DFT results

BaSrBiAt (R3m, No. 160), (11-20) face, t_film = 7.5 Å; sX-LDA; computed bandgap 0.44 eV
Ta2Co2Al (P4/mbm, No. 127), (100) face, t_film = 13.6 Å; r²SCAN+rVV10 (remark: doubtful: it includes the strain energy of another functional's geometry); specific surface energy 3.12 J m⁻²
PdCrO4 (Cmmm, No. 65); GGA-PBEsol; cell volume per atom 9.9 Å³ per atom
barium fluosilicate (R-3m, No. 166), (11-20) face, t_film = 7.2 Å; r²SCAN; specific surface energy 0.33 J m⁻²
CaCu2Bi2O4Se2 (I4/mmm, No. 139), neutral Bi vacancy (VBi), calculated in a cell of 33 atoms; rVV10; density of states N(E) averaged over approximately E_F ± 0.4 eV 0.809 states/eV per atom
In3Ga4P5As2 (R3m, No. 160), Si substituting for Ga (SiGa) (site 3 of 4), 1/12 substitution; GGA-PBEsol (remark: doubtful: it relaxed to a cell whose proportions differ from the given one's by over 8%); ΔE_sub 1.15 eV
IrCu2Al4 (Cmmm, No. 65), Ag substituting for Cu (AgCu), x_Ag = 12.5%; r²SCAN+SOC; density of states N(E) averaged over approximately E_F ± 0.4 eV 0.207 states/eV per atom
SrAuAl6 (P4/mmm); r²SCAN+SOC; density of states N(E) averaged over approximately E_F ± 0.4 eV 0.219 states/eV per atom
ordered Cd0.2Hg0.4Zn0.4Te (C2, No. 5), (100) face, t_film = 10.0 Å; AM05 (remark: doubtful: it includes the strain energy of another functional's geometry); specific surface energy 0.46 J m⁻²
NaBi2NbO6 (P21/c), (010) surface, 12.1 Å film; HSE; computed bandgap 3.85 eV
Hf3NbC2Si2 (P3m1), neutral Nb-on-Hf antisite (site 1 of 3), 32-atom cell; DFT-LDA; density of states N(E) averaged over approximately E_F ± 0.4 eV 0.395 states/eV per atom
WMo8 (I4/mmm), neutral C interstitial, 27-atom cell; BEEF-vdW; density of states N(E) averaged over approximately E_F ± 0.4 eV 0.690 states/eV per atom
Hf2VS4Se2 (C2/m, No. 12), ultrathin sheet, 1-layer slab; DFT-LDA; E_vac − E_F 5.96 eV
thortveitite-type indium pyrosilicate; r²SCANh; computed maximum gap around the Fermi energy 4.533 eV; computed HOMO-LUMO energy gap ΔE_HL 4.533 eV
Li2Sn2Se3 (P-1, No. 2), Na substituting for Li (NaLi), 1/10 substitution; PET-OMat-S (machine-learned potential); ΔE_sub 0.48 eV
Co3PtNi2Cu2Al8 (I4mm, No. 107); r²SCAN; calculated density 7.042 g/cc; average distance from each atom to its closest neighbor 2.486 angstrom; a 4.100 angstrom; unit cell dimension c 23.35 angstrom; mean interatomic distance between cobalt and its 8 nearest neighbouring atoms 2.494 angstrom; mean interatomic distance between platinum and its 8 nearest neighbouring atoms 2.559 angstrom
K2TeBr4I2 (C2/m), neutral I-on-Te antisite, 36-atom cell; SOGGA; total magnetic moment per cell 1 μ_B; largest local magnetic moment (spin contribution) 0.220 μ_B
GaAl3N3P (Pm, No. 6); PBE0; computed maximum gap around the Fermi energy 1.977 eV; computed HOMO-LUMO energy gap ΔE_HL 1.977 eV
Pd7GaAs2 (I4/mmm, No. 139), (100) face, t_film = 7.9 Å; r²SCAN; E_vac − E_F 4.61 eV
ordered MoS1.75Te0.25 (P3m1, No. 156), neutral S vacancy (VS) (site 6 of 7), calculated in a cell of 36 atoms; r²SCAN+D3(BJ); mean outward displacement of first-shell atoms from the defect site 0.000 angstrom; largest host-atom relaxation distance 0.105 angstrom
Ni6CuGe (P-6m2, No. 187), neutral Ni vacancy (VNi) (site 2 of 2), calculated in a cell of 24 atoms; GGA-PBEsol; density of states N(E) averaged over approximately E_F ± 0.4 eV 1.298 states/eV per atom; spin polarization ratio near the Fermi energy -23.91 %; largest local magnetic moment (spin contribution) 0.293 μ_B
Ti4Al3 (Cmmm, No. 65), neutral Al vacancy (VAl), 28-atom simulation cell, Al-rich chemical potentials; PET-OMAD-S (machine-learned potential); defect formation enthalpy ΔH_f 2.38 eV
Ga2V2O7 (C2/m, No. 12), (010) face, t_film = 12.8 Å; GGA-PBEsol; E_vac − E_F 4.66 eV
Y5Ni2As (Fmmm, No. 69), neutral Ni vacancy (VNi), calculated in a cell of 32 atoms; r²SCAN; mean outward displacement of first-shell atoms from the defect site 0.046 angstrom; largest host-atom relaxation distance 0.120 angstrom